Calculated properties

When zircon-type O$_{4}$TmV is calculated with DFT (r2SCAN), the energy separation between the two highest valence bands is 0.09 eV.